Simulation summary

Crystal & Case & Theory & Remark & Result \\
\hline
a-In-Ga-O (cation ratio In:Ga = 3:1) & O atom (bonded to 3 In and 1 Ga; 3.04 Å from the defect) at interstitial H (charge +1; as a hydroxyl; nearest metals In at 2.7 Å, In at 2.7 Å, In at 2.8 Å, In at 2.9 Å and In at 3.0 Å) & DFT-r2SCAN & such values missed their lab check; a learned potential made the glass; includes a lasting rearrangement of the glass & C_Q(¹⁷O) 3.57 MHz; EFG tensor asymmetry 0.39 \\
a-Ga-Zn-O (cation ratio Ga:Zn = 2:1) & O atom (bonded to 2 Ga and 2 Zn; 2.91 Å from the defect) at interstitial H (charge -1; as H on metal; nearest metals Ga at 1.6 Å, Zn at 1.9 Å, Ga at 3.0 Å, Ga at 3.3 Å and Ga at 3.6 Å) & DFT-r2SCAN & such values missed their lab check; a learned potential made the glass; usually not the lowest form at this charge; includes a lasting rearrangement of the glass & C_Q(¹⁷O) -4.00 MHz; EFG tensor asymmetry 0.34 \\
a-In-Ga-O (cation ratio In:Ga = 1:5) & O atom (bonded to 1 In and 2 Ga at 1.79 to 2.12 Å), melt-quench model no. 4, without defects & r²SCAN with semicore states & such values missed their lab check; a learned potential made the glass & C_Q(¹⁷O) 5.29 MHz \\
amorphous In-Ga-Zn oxide (In:Ga:Zn = 2:1:2) & O atom (bonded to 2 In and 2 Zn; 3.71 Å from the defect) at an O vacancy holding one H (charge -1; as H on metal; the missing O was bonded to 1 Ga and 3 Zn; nearest metals Zn at 1.7 Å, Ga at 2.1 Å, Zn at 2.5 Å, Zn at 2.8 Å and In at 2.8 Å) & DFT-r2SCAN & such values missed their lab check; a learned potential made the glass; it may ionize in a larger cell; metals trap two of the electrons, and in HSE06 such forms are almost never as stable as charge +1 & C_Q(¹⁷O) 1.27 MHz; EFG tensor asymmetry 0.39 \\
amorphous oxide with a metal composition of In:Ga:Zn = 3:2:1 & O atom (bonded to 2 In and 1 Zn at 1.92 to 2.11 Å), melt-quench model no. 3, without defects & r²SCAN with semicore states & such values missed their lab check; a learned potential made the glass & C_Q(¹⁷O) 3.63 MHz \\
a-Ga-Zn-O (cation ratio Ga:Zn = 1:1) & O atom (bonded to 1 Ga and 2 Zn; 3.07 Å from the defect) at an O vacancy holding one H (charge -1; as H on metal; the missing O was bonded to 1 Ga and 2 Zn; nearest metals Ga at 1.7 Å, Zn at 2.0 Å, Zn at 2.3 Å, Zn at 2.8 Å and Ga at 3.6 Å) & LAK on r²SCAN geometries & such values missed their lab check; a learned potential made the glass; it may ionize in a larger cell; metals trap two of the electrons & C_Q(¹⁷O) 3.38 MHz \\
a-In-Ga-O (cation ratio In:Ga = 1:2) & O atom (bonded to 1 In and 2 Ga; 2.67 Å from the defect) at an O vacancy (charge 0; the missing O was bonded to 3 Ga; nearest metals Ga at 1.4 Å, Ga at 1.6 Å, Ga at 2.3 Å, In at 3.2 Å and In at 3.7 Å) & HSE06 on r²SCAN geometries & such values missed their lab check; a learned potential made the glass; includes a lasting rearrangement of the glass & C_Q(¹⁷O) 5.46 MHz \\
amorphous InGaZnO$_{4}$ generated with a cooling rate of 3 K/ps & O atom (bonded to 1 In, 1 Ga and 2 Zn at 1.88 to 2.20 Å), melt-quench model no. 6, without defects & r²SCAN with semicore states & such values missed their lab check; a learned potential made the glass & C_Q(¹⁷O) 1.58 MHz \\
amorphous oxide with a metal composition of In:Ga:Zn = 10:1:1 & O atom (bonded to 3 In and 1 Zn; 2.92 Å from the defect) at an O vacancy holding one H (charge -1; as H on metal; the missing O was bonded to 3 In and 1 Zn; nearest metals In at 2.1 Å, In at 2.1 Å, Zn at 2.2 Å, In at 2.6 Å and Zn at 3.7 Å) & HSE06 on r²SCAN geometries & such values missed their lab check; a learned potential made the glass; it may ionize in a larger cell; metals trap two of the electrons, and in HSE06 such forms are almost never as stable as charge +1 & C_Q(¹⁷O) 2.78 MHz \\
amorphous In2O3 & O atom (bonded to 4 In; 3.32 Å from the defect) at an O vacancy holding one H (charge +1; as H on metal; the missing O was bonded to 4 In; nearest metals In at 2.2 Å, In at 2.3 Å, In at 2.3 Å, In at 2.6 Å and In at 3.9 Å) & LAK on r²SCAN geometries & such values missed their lab check; a learned potential made the glass & C_Q(¹⁷O) 2.03 MHz \\
a-Ga-Zn-O (cation ratio Ga:Zn = 1:5) & O atom (bonded to 2 Ga and 1 Zn; 2.95 Å from the defect) at an O vacancy holding one H (charge +1; as H on metal; the missing O was bonded to 2 Ga and 1 Zn; nearest metals Ga at 1.7 Å, Zn at 2.0 Å, Ga at 2.9 Å, Zn at 3.1 Å and Ga at 3.4 Å) & HSE06 on r²SCAN geometries & such values missed their lab check; a learned potential made the glass & C_Q(¹⁷O) 5.11 MHz \\
a-In-Zn-O (cation ratio In:Zn = 1:5) & O atom (neighbours Zn at 1.95 Å (which has 4 O), Zn at 2.02 Å (4 O), Zn at 2.03 Å (4 O), Zn at 2.34 Å (3 O); 2.5 Å from the defect) at an O vacancy holding one H (charge -1; as H on metal; the missing O was bonded to 1 In and 3 Zn; nearest metals Zn at 1.7 Å, Zn at 1.9 Å, In at 2.1 Å, Zn at 2.6 Å and Zn at 2.9 Å) & DFT-r2SCAN & such values missed their lab check; a learned potential made the glass; it may ionize in a larger cell; metals trap two of the electrons, and in HSE06 such forms are almost never as stable as charge +1 & C_Q(¹⁷O) 4.82 MHz; EFG tensor asymmetry 0.36 \\
amorphous oxide with a metal composition of In:Ga:Zn = 3:1:1 & O atom (bonded to 1 In and 2 Zn; 3.18 Å from the defect) at an O vacancy holding two H (charge 0; as two H on metals; the missing O was bonded to 2 In and 1 Ga; nearest metals In at 1.8 Å, Ga at 2.0 Å, In at 2.9 Å, Zn at 3.1 Å and In at 3.3 Å) & LAK on r²SCAN geometries & such values missed their lab check; a learned potential made the glass; includes a lasting rearrangement of the glass & C_Q(¹⁷O) 5.17 MHz \\
amorphous oxide with a metal composition of In:Ga:Zn = 2:3:1 & O atom (bonded to 3 In; 2.85 Å from the defect) at interstitial H (charge -1; as a hydroxyl; nearest metals Ga at 2.5 Å, In at 2.7 Å, In at 2.8 Å, In at 3.0 Å and Ga at 3.0 Å) & DFT-r2SCAN & such values missed their lab check; a learned potential made the glass; it may ionize in a larger cell; metals trap two of the electrons, and in HSE06 such forms are almost never as stable as charge +1 & C_Q(¹⁷O) 4.37 MHz; EFG tensor asymmetry 0.24 \\
a-In-Zn-O (cation ratio In:Zn = 5:1) & O atom (bonded to 4 In at 2.07 to 2.40 Å), melt-quench model no. 5, without defects & LAK on r²SCAN geometries & such values missed their lab check; a learned potential made the glass & C_Q(¹⁷O) 1.87 MHz \\
amorphous In-Ga-Zn oxide (In:Ga:Zn = 1:4:1) & O atom (bonded to 3 Ga and 1 Zn; 3.92 Å from the defect) at an O vacancy holding one H (charge -1; as H on metal; the missing O was bonded to 3 Ga and 1 Zn; nearest metals Ga at 1.5 Å, Ga at 1.8 Å, Zn at 2.2 Å, Ga at 2.4 Å and Zn at 3.4 Å) & HSE06 on r²SCAN geometries & such values missed their lab check; a learned potential made the glass; it may ionize in a larger cell; metals trap two of the electrons, and in HSE06 such forms are almost never as stable as charge +1 & C_Q(¹⁷O) -3.53 MHz \\